Formula	Symmetry	Method	Atomic volume [Å³/atom]
InRu2Hf	Immm	MACE-MPA-0 (machine-learned potential)	16.9
Ga2AlNSb2	Imm2	GGA-PBEsol	21.0
SnGa2Cu2	P-3m1	r2SCAN+rVV10	17.1
ZnCd3S3Se	Pm	MACE-MPA-0 (machine-learned potential)	25.5